Calculations on an ordered alloy with Zn substituting for 1 of 8 Ga atoms in GaAs (gallium(III) arsenide) [F-43m] (neutral Ga$_{7}$ZnAs$_{8}$ supercell, space group F-43m, uniaxial tension along [111], all other stress components relaxed) with r²SCAN yield a strain energy (at 1% tensile strain) of 0.8 meV/atom, a strain energy (at 2.5% tensile strain) of 4.9 meV/atom, a strain energy (at 5% tensile strain) of 19.5 meV/atom, a strain energy (at 7.5% tensile strain) of 43.2 meV/atom, a strain energy (at 10% tensile strain) of 75.2 meV/atom and a strain energy (at 12.5% tensile strain) of 114.0 meV/atom.
With scalar-relativistic PBE0, we obtain for a two-atom system of uncharged K and Ru in free space (lowest electronic state found, relative to the separated-atom limit) (remark: not checked against measurements) an interaction energy (2 Å apart) of 1.015 eV, an interaction energy (2.2 Å apart) of 0.266 eV, an interaction energy (2.4 Å apart) of -0.289 eV and an interaction energy (2.6 Å apart) of -0.675 eV.
With PBEsol ΔSCF on r2SCAN+rVV10 geometries, we obtain for a surface Zr atom (bonded to 5 O; 0.9 Å below the surface's top heavy atom; one of 4 alike) of clean monoclinic ZrO$_{2}$(001) surface (remark: its lab check passed, but had no case like this; the surface is metastable, as it has a lower form; less sure for a transition metal in a compound) a core-level Zr 3d5/2 binding-energy shift (relative to the substrate's own line) of -0.01 eV.
Calculations on the reaction Si-O + CH3OH → Si-OCH3 + H-O of one molecule with one Si-O bond in amorphous phase of SiO$_{2}$ (lowest obtained in a survey of bonds of the same type) with PBE0-D3(BJ) on r2SCAN+rVV10 geometries (remark: barely checked against measurements; a learned potential made the glass; probably about 0.2 eV too low, to judge by coupled cluster on molecules) yield a transition-state energy (relative to the free gas and the empty glass) of 0.24 eV.